Relaxed structures from a DFT study of these cases:
- a layer of atomic H on the Mo(100) surface; 10.1 H atoms/nm²
- subsurface interstitial H under the Mo(100) surface
- inward diffusion of H at the Mo(100) surface
- outward diffusion of H at the Mo(100) surface
- the transition state for diffusion of H into the Mo(100) surface

They can include metastable forms, forms that only their symmetry keeps from distorting, and reference structures, such as a clean host or a free molecule. Many lattices were held, and may come from another functional. Learned potentials proposed many of the starting structures, and made any amorphous part.

A slab (8 H and 56 Mo atoms), relaxed in rev-vdW-DF2 with the first 16 atoms held:
64
Lattice="8.9059 0 0 0 8.9059 0 0 0 22.9" pbc="T T F"
Mo 2.227 0 5.5
Mo 6.679 0 5.5
Mo 0 2.227 5.5
Mo 4.453 2.227 5.5
Mo 2.227 4.453 5.5
Mo 6.679 4.453 5.5
Mo 0 6.679 5.5
Mo 4.453 6.679 5.5
Mo 0 0 7.074
Mo 4.453 0 7.074
Mo 2.227 2.227 7.074
Mo 6.679 2.227 7.074
Mo 0 4.453 7.074
Mo 4.453 4.453 7.074
Mo 2.227 6.679 7.074
Mo 6.679 6.679 7.074
Mo 2.226 0.001 8.618
Mo 6.679 0.001 8.618
Mo 4.451 2.227 8.624
Mo 8.904 2.227 8.624
Mo 2.228 4.453 8.624
Mo 6.681 4.453 8.624
Mo 0.001 6.679 8.618
Mo 4.454 6.679 8.618
Mo 4.449 0.003 10.208
Mo 8.902 0.003 10.208
Mo 2.223 2.228 10.229
Mo 6.676 2.228 10.229
Mo 0.003 4.451 10.229
Mo 4.456 4.451 10.229
Mo 2.23 6.676 10.208
Mo 6.683 6.676 10.208
Mo 2.212 0.005 11.762
Mo 6.665 0.005 11.762
Mo 4.437 2.227 11.769
Mo 8.89 2.227 11.769
Mo 2.243 4.452 11.769
Mo 6.696 4.452 11.769
Mo 0.015 6.674 11.763
Mo 4.468 6.674 11.763
Mo 4.42 0.012 13.328
Mo 8.873 0.012 13.328
Mo 2.259 6.668 13.328
Mo 6.712 6.668 13.327
Mo 2.198 2.232 13.38
Mo 6.651 2.232 13.38
Mo 0.029 4.447 13.38
Mo 4.482 4.447 13.38
H 1.113 3.34 14.641
H 5.566 3.34 14.641
Mo 4.163 1.991 14.879
Mo 8.616 1.991 14.879
Mo 2.516 4.689 14.879
Mo 6.969 4.689 14.879
Mo 0.066 6.742 14.859
Mo 4.519 6.742 14.859
Mo 2.16 8.843 14.858
Mo 6.613 8.843 14.858
H 1.113 7.793 16.035
H 5.566 7.793 16.035
H 3.159 0.974 16.108
H 7.612 0.974 16.107
H 3.52 5.705 16.109
H 7.973 5.705 16.108

A slab (8 H and 56 Mo atoms), relaxed in rev-vdW-DF2 with the first 16 atoms held:
64
Lattice="8.9059 0 0 0 8.9059 0 0 0 22.9" pbc="T T F"
Mo 2.227 0 5.5
Mo 6.679 0 5.5
Mo 0 2.227 5.5
Mo 4.453 2.227 5.5
Mo 2.227 4.453 5.5
Mo 6.679 4.453 5.5
Mo 0 6.679 5.5
Mo 4.453 6.679 5.5
Mo 0 0 7.074
Mo 4.453 0 7.074
Mo 2.227 2.227 7.074
Mo 6.679 2.227 7.074
Mo 0 4.453 7.074
Mo 4.453 4.453 7.074
Mo 2.227 6.679 7.074
Mo 6.679 6.679 7.074
Mo 2.226 0.003 8.62
Mo 6.681 0.001 8.618
Mo 4.451 2.231 8.621
Mo 8.904 2.229 8.618
Mo 2.228 4.454 8.618
Mo 6.679 4.456 8.62
Mo 4.451 6.682 8.618
Mo 8.904 6.684 8.621
Mo 4.455 0 10.217
Mo 8.904 -0.001 10.223
Mo 2.226 2.226 10.226
Mo 6.678 2.232 10.214
Mo 0.002 4.453 10.217
Mo 4.451 4.452 10.223
Mo 2.225 6.684 10.214
Mo 6.679 6.678 10.226
Mo 2.216 0.016 11.78
Mo 0.011 2.218 11.771
Mo 4.438 2.239 11.781
Mo 2.234 4.45 11.763
Mo 6.668 4.469 11.78
Mo 4.464 6.671 11.771
Mo 8.891 6.691 11.781
Mo 6.687 8.903 11.763
Mo 4.454 0.001 13.322
Mo 6.678 2.199 13.321
Mo 0.001 4.454 13.322
Mo 2.225 6.652 13.321
Mo 0.012 0.005 13.376
Mo 2.21 2.224 13.394
Mo 4.465 4.458 13.376
Mo 6.663 6.677 13.394
Mo 6.696 0.039 14.821
Mo 8.708 2.395 14.819
Mo 6.846 4.302 14.846
Mo 2.243 4.492 14.821
Mo 4.255 6.848 14.819
Mo 2.393 8.755 14.846
Mo 4.466 2.255 14.85
Mo 0.013 6.708 14.85
H 2.591 1.806 15.339
H 7.043 6.259 15.339
H 4.153 4.158 15.351
H 8.606 8.611 15.351
H 5.55 1.107 15.885
H 1.097 5.56 15.885
H 7.802 3.356 16.195
H 3.349 7.81 16.195

A slab (8 H and 56 Mo atoms), relaxed in rev-vdW-DF2 with the first 16 atoms held:
64
Lattice="8.9059 0 0 0 8.9059 0 0 0 22.9" pbc="T T F"
Mo 2.227 0 5.5
Mo 6.679 0 5.5
Mo 0 2.227 5.5
Mo 4.453 2.227 5.5
Mo 2.227 4.453 5.5
Mo 6.679 4.453 5.5
Mo 0 6.679 5.5
Mo 4.453 6.679 5.5
Mo 0 0 7.074
Mo 4.453 0 7.074
Mo 2.227 2.227 7.074
Mo 6.679 2.227 7.074
Mo 0 4.453 7.074
Mo 4.453 4.453 7.074
Mo 2.227 6.679 7.074
Mo 6.679 6.679 7.074
Mo 2.226 0 8.62
Mo 6.68 -0.001 8.615
Mo 0 2.227 8.616
Mo 4.455 2.227 8.619
Mo 2.226 4.454 8.613
Mo 6.68 4.454 8.621
Mo -0.001 6.681 8.62
Mo 4.454 6.68 8.615
Mo 4.455 0.001 10.223
Mo 2.228 2.224 10.215
Mo 6.679 2.228 10.226
Mo 0 4.454 10.221
Mo 4.457 4.455 10.218
Mo 2.226 6.681 10.221
Mo 6.68 6.678 10.221
Mo 8.904 8.903 10.221
Mo 2.225 4.441 11.745
Mo 2.223 0.005 11.78
Mo 0.006 2.226 11.757
Mo 4.442 2.229 11.775
Mo 6.668 4.456 11.791
Mo 4.453 6.672 11.766
Mo 8.905 6.692 11.78
Mo 6.688 8.904 11.756
Mo 4.447 0.004 13.347
Mo 2.214 2.234 13.349
Mo 0.006 4.452 13.343
Mo 2.238 6.643 13.346
Mo 6.67 6.69 13.349
Mo 0.007 0.018 13.367
Mo 6.685 2.214 13.358
Mo 4.433 4.445 13.359
Mo 6.706 0.039 14.805
Mo 4.43 2.165 14.834
Mo 8.839 2.296 14.787
Mo 2.196 4.466 14.781
Mo 4.453 6.64 14.824
Mo 0.025 6.685 14.849
Mo 2.291 8.886 14.838
Mo 6.665 4.505 14.886
H 8.605 8.591 15.344
H 5.6 1.134 15.891
H 3.244 1.181 15.949
H 7.721 3.322 15.923
H 5.437 5.462 15.943
H 1.154 5.605 15.891
H 7.731 5.672 15.904
H 3.304 7.718 15.906

A slab (8 H and 56 Mo atoms), relaxed in rev-vdW-DF2 with the first 16 atoms held:
64
Lattice="8.9059 0 0 0 8.9059 0 0 0 22.9" pbc="T T F"
Mo 2.227 0 5.5
Mo 6.679 0 5.5
Mo 0 2.227 5.5
Mo 4.453 2.227 5.5
Mo 2.227 4.453 5.5
Mo 6.679 4.453 5.5
Mo 0 6.679 5.5
Mo 4.453 6.679 5.5
Mo 0 0 7.074
Mo 4.453 0 7.074
Mo 2.227 2.227 7.074
Mo 6.679 2.227 7.074
Mo 0 4.453 7.074
Mo 4.453 4.453 7.074
Mo 2.227 6.679 7.074
Mo 6.679 6.679 7.074
Mo 2.226 0.003 8.621
Mo 6.68 0.001 8.618
Mo 4.451 2.23 8.62
Mo 8.903 2.229 8.619
Mo 2.225 4.454 8.616
Mo 6.677 4.456 8.621
Mo 4.451 6.682 8.618
Mo 8.903 6.684 8.622
Mo 4.454 0.001 10.217
Mo 8.904 -0.001 10.223
Mo 2.227 2.226 10.224
Mo 6.678 2.23 10.217
Mo 4.454 4.452 10.223
Mo 8.904 4.453 10.215
Mo 2.226 6.683 10.214
Mo 6.679 6.678 10.226
Mo 2.217 0.016 11.782
Mo 0.011 2.217 11.771
Mo 4.437 2.241 11.781
Mo 2.228 4.45 11.753
Mo 6.664 4.468 11.785
Mo 4.462 6.671 11.771
Mo 8.891 6.692 11.781
Mo 6.689 8.902 11.763
Mo 6.683 2.199 13.322
Mo 0.014 4.454 13.322
Mo 2.222 6.653 13.324
Mo 4.462 8.903 13.324
Mo 0.014 0.009 13.377
Mo 2.212 2.226 13.39
Mo 4.451 4.462 13.38
Mo 6.668 6.678 13.392
Mo 6.702 0.036 14.82
Mo 4.441 2.246 14.84
Mo 8.718 2.412 14.821
Mo 2.194 4.481 14.794
Mo 4.267 6.835 14.811
Mo 2.4 8.763 14.847
Mo 6.797 4.311 14.862
Mo 0.012 6.704 14.853
H 2.571 1.819 15.349
H 4.825 4.146 15.342
H 7.035 6.252 15.338
H 8.61 8.607 15.344
H 5.555 1.121 15.876
H 1.093 5.56 15.896
H 7.782 3.362 16.183
H 3.339 7.785 16.181

A slab (8 H and 56 Mo atoms), relaxed in rev-vdW-DF2 with the first 16 atoms held:
64
Lattice="8.9059 0 0 0 8.9059 0 0 0 22.9" pbc="T T F"
Mo 2.227 0 5.5
Mo 6.679 0 5.5
Mo 0 2.227 5.5
Mo 4.453 2.227 5.5
Mo 2.227 4.453 5.5
Mo 6.679 4.453 5.5
Mo 0 6.679 5.5
Mo 4.453 6.679 5.5
Mo 0 0 7.074
Mo 4.453 0 7.074
Mo 2.227 2.227 7.074
Mo 6.679 2.227 7.074
Mo 0 4.453 7.074
Mo 4.453 4.453 7.074
Mo 2.227 6.679 7.074
Mo 6.679 6.679 7.074
Mo 2.225 0 8.616
Mo 0.001 2.225 8.616
Mo 4.453 2.228 8.614
Mo 2.228 4.453 8.614
Mo 6.68 4.453 8.623
Mo 4.453 6.68 8.624
Mo 8.904 6.68 8.618
Mo 6.68 8.904 8.618
Mo 4.452 -0.001 10.222
Mo 2.227 2.227 10.212
Mo 6.68 2.225 10.22
Mo -0.001 4.452 10.222
Mo 4.457 4.457 10.229
Mo 2.225 6.68 10.22
Mo 6.679 6.679 10.237
Mo 8.904 8.904 10.215
Mo 2.218 0.012 11.769
Mo 0.012 2.218 11.769
Mo 4.451 2.244 11.751
Mo 2.244 4.451 11.751
Mo 6.67 4.457 11.787
Mo 4.457 6.67 11.787
Mo 8.888 6.68 11.763
Mo 6.68 8.888 11.763
Mo 4.459 0.014 13.348
Mo 6.683 2.226 13.337
Mo 2.256 2.256 13.331
Mo 0.014 4.459 13.347
Mo 2.226 6.683 13.336
Mo 8.878 8.878 13.334
Mo 4.455 4.455 13.412
Mo 6.665 6.666 13.417
H 5.511 5.511 14.671
Mo 6.65 0.01 14.832
Mo 4.493 2.193 14.796
Mo 2.194 4.493 14.795
Mo 0.009 6.65 14.831
Mo 2.169 0.051 14.854
Mo 0.051 2.169 14.854
Mo 6.92 4.193 14.874
Mo 4.192 6.92 14.874
H 2.048 2.047 15.341
H 0.233 0.236 15.386
H 7.146 7.146 15.416
H 5.572 1.122 15.915
H 1.122 5.572 15.915
H 7.947 3.174 16.083
H 3.174 7.948 16.084

A slab (8 H and 56 Mo atoms), relaxed in rev-vdW-DF2 with the first 16 atoms held:
64
Lattice="8.9059 0 0 0 8.9059 0 0 0 22.9" pbc="T T F"
Mo 2.227 0 5.5
Mo 6.679 0 5.5
Mo 0 2.227 5.5
Mo 4.453 2.227 5.5
Mo 2.227 4.453 5.5
Mo 6.679 4.453 5.5
Mo 0 6.679 5.5
Mo 4.453 6.679 5.5
Mo 0 0 7.074
Mo 4.453 0 7.074
Mo 2.227 2.227 7.074
Mo 6.679 2.227 7.074
Mo 0 4.453 7.074
Mo 4.453 4.453 7.074
Mo 2.227 6.679 7.074
Mo 6.679 6.679 7.074
Mo 2.226 -0.001 8.618
Mo 6.679 0 8.619
Mo -0.001 2.227 8.616
Mo 4.453 2.226 8.619
Mo 2.227 4.454 8.616
Mo 6.679 4.453 8.618
Mo 0 6.68 8.62
Mo 4.453 6.68 8.615
Mo 4.455 0 10.225
Mo 8.903 0 10.216
Mo 2.227 2.224 10.214
Mo 6.679 2.225 10.225
Mo 0.001 4.453 10.219
Mo 4.455 4.453 10.217
Mo 2.225 6.681 10.223
Mo 6.682 6.682 10.218
Mo 2.227 0.006 11.768
Mo 0.01 2.228 11.757
Mo 4.446 2.239 11.778
Mo 2.233 4.448 11.758
Mo 6.662 4.456 11.767
Mo 4.457 6.671 11.753
Mo 8.904 6.684 11.785
Mo 6.685 8.902 11.783
Mo 0.012 0.006 13.35
Mo 2.22 2.227 13.344
Mo 6.703 2.228 13.346
Mo 8.891 4.454 13.338
Mo 6.672 6.679 13.343
Mo 4.445 0.001 13.353
Mo 4.434 4.461 13.38
Mo 2.248 6.668 13.354
Mo 2.266 0.013 14.831
Mo 4.434 2.186 14.826
Mo 8.885 2.217 14.815
Mo 2.153 4.485 14.787
Mo 6.688 4.466 14.815
Mo 4.447 6.697 14.784
Mo 6.744 0.018 14.88
Mo 8.88 6.666 14.877
H 5.575 1.117 15.88
H 7.866 1.08 15.922
H 3.217 1.242 15.926
H 7.779 3.335 15.861
H 1.146 5.612 15.925
H 7.731 5.606 15.902
H 3.325 7.763 15.892
H 7.841 7.818 15.924

A slab (8 H and 56 Mo atoms), relaxed in rev-vdW-DF2 with the first 16 atoms held:
64
Lattice="8.9059 0 0 0 8.9059 0 0 0 22.9" pbc="T T F"
Mo 2.227 0 5.5
Mo 6.679 0 5.5
Mo 0 2.227 5.5
Mo 4.453 2.227 5.5
Mo 2.227 4.453 5.5
Mo 6.679 4.453 5.5
Mo 0 6.679 5.5
Mo 4.453 6.679 5.5
Mo 0 0 7.074
Mo 4.453 0 7.074
Mo 2.227 2.227 7.074
Mo 6.679 2.227 7.074
Mo 0 4.453 7.074
Mo 4.453 4.453 7.074
Mo 2.227 6.679 7.074
Mo 6.679 6.679 7.074
Mo 2.226 0.001 8.621
Mo 4.455 2.227 8.621
Mo 8.904 2.227 8.614
Mo 2.227 4.453 8.613
Mo 6.679 4.454 8.622
Mo 0 6.679 8.62
Mo 4.453 6.679 8.611
Mo 6.681 8.905 8.616
Mo 4.454 0.002 10.222
Mo 2.228 2.225 10.216
Mo 6.677 2.228 10.226
Mo 4.458 4.452 10.225
Mo 8.904 4.455 10.222
Mo 2.226 6.679 10.219
Mo 6.678 6.675 10.222
Mo 8.903 8.905 10.22
Mo 0.004 2.228 11.749
Mo 2.226 4.455 11.745
Mo 4.445 6.686 11.748
Mo 2.232 0.006 11.772
Mo 4.44 2.221 11.792
Mo 6.673 4.451 11.807
Mo 0.004 6.694 11.783
Mo 6.687 8.897 11.754
Mo 0.013 4.45 13.347
Mo 0.005 0.016 13.362
Mo 2.214 2.237 13.354
Mo 6.693 2.198 13.356
Mo 4.43 4.464 13.361
Mo 2.242 6.669 13.356
Mo 6.654 6.687 13.353
Mo 4.449 8.892 13.359
Mo 6.703 0.013 14.799
Mo 2.22 0.142 14.807
Mo 8.865 2.271 14.787
Mo 2.166 4.535 14.786
Mo 4.53 6.583 14.785
Mo 4.455 2.167 14.885
Mo 0.029 6.672 14.853
Mo 6.667 4.453 14.966
H 8.665 8.604 15.356
H 5.58 1.076 15.913
H 5.53 3.324 15.913
H 7.787 3.324 15.942
H 7.779 5.62 15.905
H 3.183 1.271 15.983
H 5.558 5.537 15.993
H 1.191 5.682 15.962

A slab (8 H and 56 Mo atoms), relaxed in rev-vdW-DF2 with the first 16 atoms held:
64
Lattice="8.9059 0 0 0 8.9059 0 0 0 22.9" pbc="T T F"
Mo 2.227 0 5.5
Mo 6.679 0 5.5
Mo 0 2.227 5.5
Mo 4.453 2.227 5.5
Mo 2.227 4.453 5.5
Mo 6.679 4.453 5.5
Mo 0 6.679 5.5
Mo 4.453 6.679 5.5
Mo 0 0 7.074
Mo 4.453 0 7.074
Mo 2.227 2.227 7.074
Mo 6.679 2.227 7.074
Mo 0 4.453 7.074
Mo 4.453 4.453 7.074
Mo 2.227 6.679 7.074
Mo 6.679 6.679 7.074
Mo 2.228 0.003 8.616
Mo 6.681 0 8.616
Mo 0 2.229 8.613
Mo 4.455 2.23 8.623
Mo 2.228 4.454 8.616
Mo 6.679 4.454 8.621
Mo 0 6.68 8.618
Mo 4.454 6.679 8.613
Mo 0 0 10.223
Mo 4.455 0.001 10.221
Mo 2.227 2.224 10.218
Mo 6.677 2.229 10.223
Mo 0.001 4.455 10.219
Mo 4.454 4.452 10.226
Mo 2.227 6.679 10.222
Mo 6.679 6.676 10.221
Mo 0 2.226 11.749
Mo 2.225 -0.001 11.76
Mo 4.44 2.223 11.79
Mo 2.229 4.454 11.76
Mo 6.676 4.456 11.788
Mo 0.01 6.699 11.779
Mo 4.452 6.683 11.751
Mo 6.685 8.903 11.76
Mo 8.901 4.457 13.334
Mo 6.669 6.695 13.347
Mo 0.008 0.019 13.374
Mo 2.202 2.216 13.35
Mo 6.686 2.209 13.361
Mo 4.451 4.462 13.37
Mo 2.245 6.661 13.366
Mo 4.433 8.892 13.351
Mo 6.675 0.046 14.809
Mo 2.254 0.088 14.784
Mo 8.816 2.329 14.787
Mo 2.205 4.486 14.818
Mo 4.548 6.607 14.787
Mo 0.052 6.665 14.85
Mo 4.434 2.165 14.886
Mo 6.718 4.489 14.904
H 3.994 3.984 15.348
H 8.594 8.581 15.341
H 5.6 1.132 15.935
H 1.177 5.621 15.937
H 7.8 5.624 15.912
H 3.202 1.236 15.98
H 7.735 3.33 15.974
H 5.61 5.57 15.972

A slab (8 H and 56 Mo atoms), relaxed in rev-vdW-DF2 with the first 16 atoms held:
64
Lattice="8.9059 0 0 0 8.9059 0 0 0 22.9" pbc="T T F"
Mo 2.227 0 5.5
Mo 6.679 0 5.5
Mo 0 2.227 5.5
Mo 4.453 2.227 5.5
Mo 2.227 4.453 5.5
Mo 6.679 4.453 5.5
Mo 0 6.679 5.5
Mo 4.453 6.679 5.5
Mo 0 0 7.074
Mo 4.453 0 7.074
Mo 2.227 2.227 7.074
Mo 6.679 2.227 7.074
Mo 0 4.453 7.074
Mo 4.453 4.453 7.074
Mo 2.227 6.679 7.074
Mo 6.679 6.679 7.074
Mo 2.225 0.001 8.617
Mo 0.001 2.228 8.614
Mo 4.453 2.228 8.617
Mo 2.226 4.454 8.611
Mo 6.677 4.453 8.62
Mo 4.453 6.677 8.615
Mo 8.905 6.681 8.621
Mo 6.68 8.905 8.615
Mo 2.222 2.218 10.22
Mo 6.685 2.225 10.215
Mo 4.462 4.464 10.22
Mo 8.897 4.455 10.218
Mo 2.225 6.686 10.221
Mo 6.682 6.678 10.223
Mo 0.001 8.904 10.226
Mo 4.452 8.895 10.218
Mo 2.187 4.494 11.726
Mo 2.219 -0.001 11.78
Mo 4.481 2.178 11.752
Mo 8.9 2.231 11.761
Mo 6.681 4.453 11.799
Mo 0.005 6.702 11.787
Mo 4.458 6.681 11.765
Mo 6.683 8.897 11.757
H 3.317 3.328 12.574
Mo 8.877 0.01 13.378
Mo 2.152 2.17 13.424
Mo 6.684 2.219 13.362
Mo 0.028 4.456 13.361
Mo 4.48 4.49 13.421
Mo 2.258 6.678 13.376
Mo 6.68 6.691 13.358
Mo 4.458 8.9 13.365
Mo 2.156 0.074 14.842
Mo 6.618 0.056 14.793
Mo 8.776 2.277 14.821
Mo 2.187 4.563 14.808
Mo 4.624 6.525 14.846
Mo 4.432 2.095 14.875
Mo 6.726 4.474 14.935
Mo 0.039 6.693 14.865
H 0.29 8.606 15.399
H 7.821 5.62 15.923
H 5.585 1.141 15.991
H 3.216 1.171 15.994
H 7.724 3.317 16.024
H 1.236 5.711 15.97
H 5.566 5.43 16.08

A slab (8 H and 56 Mo atoms), relaxed in rev-vdW-DF2 with the first 16 atoms held:
64
Lattice="8.9059 0 0 0 8.9059 0 0 0 22.9" pbc="T T F"
Mo 2.227 0 5.5
Mo 6.679 0 5.5
Mo 0 2.227 5.5
Mo 4.453 2.227 5.5
Mo 2.227 4.453 5.5
Mo 6.679 4.453 5.5
Mo 0 6.679 5.5
Mo 4.453 6.679 5.5
Mo 0 0 7.074
Mo 4.453 0 7.074
Mo 2.227 2.227 7.074
Mo 6.679 2.227 7.074
Mo 0 4.453 7.074
Mo 4.453 4.453 7.074
Mo 2.227 6.679 7.074
Mo 6.679 6.679 7.074
Mo 6.678 0.001 8.615
Mo 4.455 2.228 8.618
Mo 8.904 2.227 8.613
Mo 2.228 4.454 8.613
Mo 6.679 4.453 8.617
Mo 0.001 6.68 8.622
Mo 4.455 6.677 8.615
Mo 2.227 8.904 8.619
Mo 2.221 2.224 10.209
Mo 6.684 2.221 10.221
Mo 0.008 4.458 10.216
Mo 4.452 4.463 10.219
Mo 2.226 6.68 10.231
Mo 6.683 6.686 10.219
Mo 0.003 8.904 10.221
Mo 4.451 8.895 10.219
Mo 0.003 2.232 11.752
Mo 4.388 2.171 11.758
Mo 2.228 4.447 11.754
Mo 6.73 4.505 11.77
Mo 0.017 6.705 11.795
Mo 4.459 6.681 11.765
Mo 2.214 8.9 11.784
Mo 6.679 8.899 11.758
H 5.565 3.326 12.565
Mo 8.898 0.021 13.369
Mo 2.186 2.228 13.354
Mo 6.735 2.169 13.412
Mo 0.036 4.457 13.353
Mo 4.4 4.484 13.419
Mo 2.247 6.671 13.374
Mo 6.681 6.705 13.363
Mo 4.453 8.895 13.371
Mo 6.622 0.041 14.811
Mo 2.15 0.072 14.843
Mo 8.842 2.311 14.816
Mo 2.213 4.471 14.807
Mo 4.603 6.529 14.838
Mo 4.333 2.084 14.884
Mo 6.739 4.524 14.929
Mo 0.074 6.719 14.892
H 1.199 5.638 15.932
H 7.81 5.644 15.935
H 5.516 1.089 15.973
H 3.123 1.233 16.031
H 7.776 3.376 15.993
H 0.998 7.971 15.964
H 5.553 5.438 16.078

A slab (8 H and 56 Mo atoms), relaxed in rev-vdW-DF2 with the first 16 atoms held:
64
Lattice="8.9059 0 0 0 8.9059 0 0 0 22.9" pbc="T T F"
Mo 2.227 0 5.5
Mo 6.679 0 5.5
Mo 0 2.227 5.5
Mo 4.453 2.227 5.5
Mo 2.227 4.453 5.5
Mo 6.679 4.453 5.5
Mo 0 6.679 5.5
Mo 4.453 6.679 5.5
Mo 0 0 7.074
Mo 4.453 0 7.074
Mo 2.227 2.227 7.074
Mo 6.679 2.227 7.074
Mo 0 4.453 7.074
Mo 4.453 4.453 7.074
Mo 2.227 6.679 7.074
Mo 6.679 6.679 7.074
Mo 2.229 0.001 8.614
Mo 6.673 0.001 8.619
Mo 4.452 2.227 8.621
Mo 8.904 2.232 8.616
Mo 2.226 4.455 8.617
Mo 6.68 4.455 8.622
Mo -0.001 6.677 8.617
Mo 4.453 6.678 8.619
Mo 2.229 2.229 10.22
Mo 6.671 2.232 10.219
Mo 4.457 4.453 10.219
Mo 8.903 4.467 10.218
Mo 2.229 6.677 10.233
Mo 6.677 6.677 10.224
Mo 0.025 8.882 10.187
Mo 4.439 8.905 10.218
Mo 2.223 0.001 11.784
Mo 4.431 2.227 11.783
Mo 0.016 2.298 11.761
Mo 2.233 4.458 11.755
Mo 6.669 4.456 11.798
Mo 0.009 6.692 11.797
Mo 4.449 6.675 11.769
Mo 6.607 8.882 11.769
H 8.363 0.538 11.852
Mo 4.445 -0.001 13.372
Mo 2.205 2.225 13.371
Mo 6.682 2.213 13.377
Mo 4.443 4.44 13.358
Mo 0.029 4.468 13.358
Mo 2.262 6.666 13.384
Mo 6.672 6.683 13.364
Mo 0.008 8.904 13.518
Mo 6.549 0.047 14.814
Mo 2.232 0.109 14.841
Mo 8.801 2.346 14.813
Mo 2.224 4.51 14.796
Mo 4.626 6.484 14.836
Mo 4.399 2.17 14.876
Mo 6.681 4.463 14.924
Mo 0.015 6.631 14.889
H 0.408 8.505 15.415
H 7.773 5.575 15.942
H 5.555 1.169 15.983
H 3.158 1.301 16.004
H 7.682 3.31 16.015
H 1.206 5.626 15.963
H 5.466 5.322 16.087

A slab (8 H and 56 Mo atoms), relaxed in rev-vdW-DF2 with the first 16 atoms held:
64
Lattice="8.9059 0 0 0 8.9059 0 0 0 22.9" pbc="T T F"
Mo 2.227 0 5.5
Mo 6.679 0 5.5
Mo 0 2.227 5.5
Mo 4.453 2.227 5.5
Mo 2.227 4.453 5.5
Mo 6.679 4.453 5.5
Mo 0 6.679 5.5
Mo 4.453 6.679 5.5
Mo 0 0 7.074
Mo 4.453 0 7.074
Mo 2.227 2.227 7.074
Mo 6.679 2.227 7.074
Mo 0 4.453 7.074
Mo 4.453 4.453 7.074
Mo 2.227 6.679 7.074
Mo 6.679 6.679 7.074
Mo 2.225 0 8.623
Mo 0.008 2.227 8.611
Mo 4.447 2.22 8.613
Mo 2.218 4.455 8.611
Mo 6.686 4.461 8.612
Mo 0.002 6.681 8.625
Mo 4.453 6.688 8.612
Mo 6.681 8.897 8.613
Mo 2.223 2.224 10.222
Mo 6.717 2.187 10.198
Mo 0.005 4.457 10.225
Mo 4.418 4.495 10.198
Mo 2.223 6.683 10.227
Mo 6.68 6.682 10.227
Mo 0.003 8.901 10.224
Mo 4.452 8.899 10.232
H 5.561 3.334 11.044
Mo 0.004 2.232 11.763
Mo 4.383 2.166 11.833
Mo 2.229 4.449 11.765
Mo 6.73 4.506 11.841
Mo 0.011 6.701 11.793
Mo 4.452 6.682 11.775
Mo 2.221 8.902 11.781
Mo 6.679 8.897 11.774
Mo 8.903 0.016 13.368
Mo 2.192 2.22 13.38
Mo 6.694 2.205 13.373
Mo 0.031 4.465 13.369
Mo 4.432 4.453 13.382
Mo 2.247 6.67 13.375
Mo 6.674 6.698 13.376
Mo 4.432 8.887 13.394
Mo 2.172 0.113 14.824
Mo 6.689 0.066 14.824
Mo 8.816 2.291 14.809
Mo 2.204 4.529 14.807
Mo 4.57 6.503 14.825
Mo 4.423 2.117 14.871
Mo 6.702 4.476 14.919
Mo 0.057 6.693 14.872
H 8.687 8.633 15.36
H 7.792 5.63 15.909
H 5.614 1.148 15.965
H 3.186 1.227 15.998
H 7.736 3.322 15.982
H 1.223 5.684 15.964
H 5.513 5.402 16.054

A slab (8 H and 56 Mo atoms), relaxed in rev-vdW-DF2 with the first 16 atoms held:
64
Lattice="8.9059 0 0 0 8.9059 0 0 0 22.9" pbc="T T F"
Mo 2.227 0 5.5
Mo 6.679 0 5.5
Mo 0 2.227 5.5
Mo 4.453 2.227 5.5
Mo 2.227 4.453 5.5
Mo 6.679 4.453 5.5
Mo 0 6.679 5.5
Mo 4.453 6.679 5.5
Mo 0 0 7.074
Mo 4.453 0 7.074
Mo 2.227 2.227 7.074
Mo 6.679 2.227 7.074
Mo 0 4.453 7.074
Mo 4.453 4.453 7.074
Mo 2.227 6.679 7.074
Mo 6.679 6.679 7.074
Mo 2.225 0.002 8.618
Mo 6.679 0 8.613
Mo 0 2.228 8.615
Mo 4.452 2.229 8.625
Mo 2.225 4.453 8.621
Mo 6.677 4.453 8.623
Mo -0.001 6.68 8.621
Mo 4.454 6.678 8.615
Mo 0.003 0.002 10.216
Mo 4.451 -0.001 10.222
Mo 2.23 2.228 10.23
Mo 6.676 2.225 10.217
Mo 4.454 4.452 10.23
Mo 8.905 4.455 10.217
Mo 2.226 6.679 10.217
Mo 6.678 6.675 10.213
Mo -0.001 2.234 11.746
Mo 4.459 6.676 11.75
Mo 2.224 0.012 11.765
Mo 4.44 2.214 11.792
Mo 6.669 4.449 11.79
Mo 2.229 4.451 11.766
Mo 0.001 6.701 11.783
Mo 6.685 8.897 11.751
Mo 6.701 2.213 13.348
Mo 0.019 4.46 13.336
Mo 2.251 6.706 13.333
Mo 6.653 6.662 13.337
Mo 8.898 0.028 13.353
Mo 2.198 2.216 13.395
Mo 4.438 4.432 13.381
Mo 4.474 8.885 13.354
H 3.274 3.332 14.665
Mo 6.696 0.034 14.784
Mo 2.18 0.079 14.813
Mo 8.821 2.304 14.793
Mo 4.564 6.485 14.805
Mo 4.553 1.978 14.912
Mo 6.692 4.47 14.91
Mo 2.027 4.757 14.865
Mo 0.015 6.702 14.891
H 0.331 8.574 15.404
H 7.747 5.652 15.909
H 3.331 1.043 16.011
H 5.769 1.113 16.041
H 7.746 3.338 15.975
H 5.477 5.371 16.045
H 1.177 5.884 16.134
